Simulation summary

## free-standing (100) slab of tetragonal (P42/nmc) Hf0.5Zr0.5O2 with 8 cation layers, Miller indices referred to a 3.6 × 3.6 × 5.2 Å cell, alternating Hf and Zr planes, clean surface
one-shot HSE06 on r2SCAN+rVV10 orbitals and geometries results
remark: not checked against measurements; it may have no barrier to the lower form; only metastable; the k-mesh can miss a band edge
electron affinity (mean of both faces): 2.15 eV